DFT-PBEsol run on mercury gallium aluminum oxide HgGaAlO₄ in No. 160, (112̄0) slab, film thickness 6.3 Å finished: surface energy σ = 0.6 J/m²
PBEsol+U run on rutile MnF2 in P42/mnm, (001) surface, 5.0 Å film (remark: not the ground state) finished: CBM depth below vacuum = 2.3 eV
revPBE run on SnSi₃Ge₄ in No. 160, neutral V_Ge (site 2 of 4), periodic cell with 32 atoms (remark: doubtful) finished: density of states within about 0.4 eV of the Fermi energy = 0.179 states/eV per atom
HSE06@PBE run on Mg₄I₅Br₃ in No. 8, nanosheet, 1 monolayer finished: ionization potential = 7.0 eV
DFT (r2SCAN) run on Sr4AlGa3Si4H4 in P3m1 finished: E_form = -0.5 eV atom⁻¹
DFT-PBE run on HfZrSiGeO₈ in No. 82 finished: volume per atom = 10 Å^3/atom
MS2 run on Ti₄Si₃Ge in No. 65, Sc_Ti (site 1 of 2), 25% Sc-doped finished: density of states within about 0.4 eV of the Fermi energy = 0.603 states/eV per atom
DFT-PBE run on lithium tantalum niobium oxide Li₂TaNbO₆ in No. 146 finished: shear modulus (VRH average) = 67.51 GPa, E_VRH = 168.5 GPa, c11 = 198.7 GPa, c12 = 55.41 GPa, c13 = 65.92 GPa, c33 = 233.8 GPa
hybrid DFT (HSE06) run on titanium sulfide TiS₃, neutral V_Ti in a sheet, periodic cell with 32 atoms finished: theoretical largest eigenvalue gap in the neighborhood of the Fermi level = 0.614 eV, theoretical E_LUMO − E_HOMO = 0.212 eV
DFT-PBEsol run on barium platinum hydride Ba₂PtH₆ in No. 64, (110) slab, film thickness 10.9 Å finished: theoretical energy gap = 2.0 eV
DFT-PBEsol run on Al3Ga3As4P2 in Cm finished: average electron effective mass = 0.14 m_0
PBEsol+D3 run on sodium strontium indium phosphide NaSrIn₃P₄ in No. 215, neutral P_In, 36-atom supercell, referenced to the pure elements (remark: doubtful: it includes the strain energy of another functional's geometry) finished: formation energy E_f = 2.1 eV
MACE-MPA-0 (machine-learned potential) run on magnesium oxide MgO in No. 225, (001) slab, film thickness 12.7 Å finished: surface energy σ = 0.7 J/m²; vs measured: surface energy = 1.2 J/m² ((001) face, extrapolated to 0 K, cleavage or contact angle)
DFT-PBEsol run on SrHBr in No. 129, (100) slab, film thickness 6.3 Å finished: ionization potential = 5.1 eV
HSE06@PBE run on α-quartz SiO₂ in No. 154, (0001) slab, film thickness 12.7 Å finished: CBM depth below vacuum = 3.9 eV; vs measured: SiO2 (amorphous): electron affinity = 0.9 eV (300 K, approximate)
optB88-vdW run on orthorhombic Sb₂Se₃, nanosheet, 1 monolayer finished: orientationally averaged effective hole mass (harmonic average) = 0.659 m_0
DFT-PBEsol run on α-LiH₂N in No. 82, C_N, 12.5% C-doped (remark: doubtful) finished: max. atomic spin moment ms = 0.162 Bohr magnetons
optB88-vdW run on α-MoO₃, nanosheet, 2-layer-thick film finished: cleaving energy = 0.5 J/m²
SevenNet-0 (machine-learned potential) run on CaBaHfZrO6 in Pm finished: highest Γ-point phonon frequency of the simulation cell = 756.8 1/cm
PBE+D3(BJ) run on In₃GaTeSe₃ in No. 156, Hg_In (next to 1 In and 3 Te), substituted fraction x = 1/12 finished: a-axis lattice constant = 4.010 angstrom, cell length c = 16.73 angstrom, average nearest-neighbor distance at the 4-coordinate dopant site = 2.842 angstrom, change in average atomic volume = -1.129 %
SevenNet-0+D3(BJ) (machine-learned potential) run on HfSeS in No. 156, Ga_Hf (site 1 of 2), substituted fraction x = 1/8 finished: energy of substitution = 3.2 eV
DFT-PBE run on NiPtAs4 in P21/c, Ge substituting for As (next to 1 As, 2 Ni and 1 Pt), 1 in 16 (remark: doubtful: it includes the strain energy of another functional's geometry) finished: energy of substitution = 0.4 eV
DFT (r2SCAN) run on chalcopyrite BCuS2, neutral B antisite on the Cu site, vs. pure elements, 32 atoms/cell finished: formation energy E_f = 4.7 eV
LAK run on InGa₂SbBi₂ in No. 156, neutral V_Sb, periodic cell with 24 atoms finished: density of states within about 0.4 eV of the Fermi energy = 0.209 states/eV per atom
DFT-PBEsol run on lead tin selenide Pb₂SnSe₃ in No. 164, In_Sn, substituted fraction x = 1/4 (remark: doubtful: it includes the strain energy of another functional's geometry) finished: energy of substitution = 0.3 eV
DFT (LDA) run on Ga2AlAs3 in P3m1 finished: theoretical largest eigenvalue gap in the neighborhood of the Fermi level = 0.634 eV, theoretical E_LUMO − E_HOMO = 0.634 eV
HSE06+D3(BJ) run on H-LaBO₃ in No. 11, (010) slab, film thickness 10.3 Å finished: ionization potential = 7.5 eV
DFT (r2SCAN) run on indium aluminum nitride InAlN₂ in No. 8, (010) slab, film thickness 5.0 Å finished: CBM depth below vacuum = 4.2 eV
PET-MAD-S 1.6 (machine-learned potential) run on scandium indium nitride ScInN₂ in No. 123 finished: bulk modulus K = 195 GPa
PET-OMAD-S (machine-learned potential) run on In₃GaPSbAs₂ in No. 6 finished: aggregate compressional wave velocity VP = 4.023 km s⁻¹, isotropic aggregate VS = 2.158 km s⁻¹, Debye temperature ΘD from the average sound velocity = 237.7 K
PET-OMAD-S (machine-learned potential) run on Cs₂ClBr in No. 166 finished: volume per atom = 44 Å^3/atom
hybrid DFT (HSE06) run on Sc₂TiSiO₇ in No. 8, (010) slab, film thickness 8.7 Å finished: theoretical direct gap Eg,dir = 5.658 eV